Simulation summary

HSE06 (relaxed in HSE06) predicts that F on O's site in amorphous In-Ga-Zn oxide (In:Ga:Zn = 2:1:2) (remark: a learned potential made the glass; not checked against measurements; the sites that gave a value needn't be typical) has an RMS deviation of the O vacancy filling reaction energy from its site average (source ½F2, q = 0 unfilled and +1 filled, electron chemical potential at the CBM) of 0.40 eV. B3LYP-D4/C-PCM gives the second transition state in the aqueous cleavage of the In-N bond of In(OH)F(H2O)-NHIn(OH)2(H2O) (a cluster model of InN) by HF (3 further explicit waters, etchant at 1 mol/L, a path on which the metal first binds the new group; at this point: In-N breaks and H transfer) an In-N bond distance (bond to the leaving group) of 2.996 Å and an absolute value of the imaginary frequency of 144 cm^-1. r2SCAN+rVV10 gives SiH(NMe2)3 adsorbed on β-Si3N4(0001) with 6.0 NH2 and 6.0 NH per nm² (coverage 0.67 per nm², intact) (remark: not checked against measurements) an E_ads (negative for stable adsorption) of -0.71 eV. rev-vdW-DF2 predicts that Ti(cyclo[CCHCHCHCH]) adsorbed on Al-terminated γ-TiAl(110) has a shortest Ti-Ti bond length at the adsorbate/surface interface of 2.62 Å, a shortest Ti-Al distance (adsorbate Ti, surface Al) of 2.75 Å, a shortest C-Al distance (adsorbate C, surface Al) of 1.99 Å, a longest titanium-carbon bond length in the adsorbate of 2.40 Å and a max. C-C bond length (adsorbate) of 1.45 Å. ωB97X-D3(BJ) predicts that gaseous CoHCl2 (name: dichlorohydridocobalt) has a Hirshfeld charge on Co of 0.34 e, a Hirshfeld charge on H of 0.06 e, a Hirshfeld partial charge on each chlorine atom of -0.20 e, a Hirshfeld ρs(Co) of 2.00, a Hirshfeld ρs(H) of -0.14 and a Hirshfeld spin population on each Cl atom of 0.07. r2SCAN meta-GGA predicts that Ge(i) migration in 4H-SiC in P6_3mc (path: the lowest for long-range travel within one plane, charge 0) (remark: a rival form or path lies close; it may have changed its form; not checked against measurements) has a hopping barrier for (001) biaxial strain of -2% of 1.287 eV. RPBE//r2SCAN+rVV10 gives the reaction H* + H* → H2(g) (recombinative desorption) at neighbouring atoms of two dimers in one row (Si-H and Si-H) on otherwise clean Si(001)-2×1, with one Sn atom in the nearest like top site that isn't bonded to the site (2.36 nm² cell) (remark: r2SCAN+rVV10 missed its lab check on barriers; a bare dimer is flat rather than buckled in some state) a forward activation energy of 2.03 eV and a reverse activation energy from the adsorbed products of 0.12 eV. B3LYP-D4/C-PCM predicts that the aqueous cleavage of the Y-O bond of YF2(H2O)-OY(OH)2(H2O) (a cluster model of Y2O3) by HCl (3 further explicit waters, etchant at 1 mol/L, its parts already together, a path on which the metal first binds the new group) (remark: this method missed its lab check; rough, as its top isn't a saddle; the metal has fewer neighbors than in many solids, so may react far more easily than its film; the metal may hold too few waters; ωB97M-V's barriers on metals are below measured ones; forms with a further bridge, which can be much lower, were left out) has an increase in Gibbs energy at 25 °C across the pair of points setting the barrier in ωB97M-V of 37.5 kJ/mol. LAK + Boltzmann transport with a constant mean free path predicts that As2 Zr3 in Pnma (r²SCAN geometry, b < c < a setting) (remark: not checked against measurements) has a transverse orbital magnetoresistance Δρ/ρ at Bλ = 100 T nm (averaged over three axes) of 5.2 %, a transverse orbital magnetoresistance Δρ/ρ at Bλ = 1000 T nm (averaged over three axes) of 100 %, a longitudinal Lorentz-force magnetoresistance Δρ/ρ0 (three-axis mean, B × mean free path = 100 T nm) of 2.3 % and a longitudinal Lorentz-force magnetoresistance Δρ/ρ0 (three-axis mean, B × mean free path = 1000 T nm) of 29 %. r2SCAN meta-GGA gives ZnO (P63mc) at a doping level of 2.6×10²¹ cm⁻³ (6.25% substitution of Zn by Cd) (regular array of uncharged dopant atoms, r2SCAN-optimized cell of the undoped host, site point group 3m) (remark: not checked against measurements) a mean Cd nearest-neighbour bond length of 2.138 Å, a min. NN distance of Cd of 2.131 Å, a longest Cd nearest-neighbor bond length of 2.160 Å, a Cd offset from the regular lattice position of 0.05 Å and a mean nearest-neighbour distance at the substitution site in the pristine host of 1.973 Å. PBE0-D3(BJ) gives the gas-phase reaction HfCl4 + HF → HfFCl3 + HCl (remark: not checked against measurements; the reactants first form a complex; the barrier from the reactants' complex may be much higher) an enthalpy of activation, ΔH‡, at T = 298 K for a single step, with separated reactants as the zero of enthalpy of -0.9 kJ/mol and a ΔS‡ (298 K, 1 bar), one step, relative to separated reactants of -128 J/(mol K). r2SCAN meta-GGA gives an O vacancy near the interface of amorphous HfO2 on amorphous InGaZn4O7 (0.1 Å into the amorphous InGaZn4O7 from interface 2, at a site bonded to 2 Hf + 1 Zn, Fermi level at the VBM of amorphous InGaZn4O7, against O2 molecules) (remark: one site in one model; a lower structure may be missing; not checked against measurements) an E^f (q = +2) of -0.20 eV.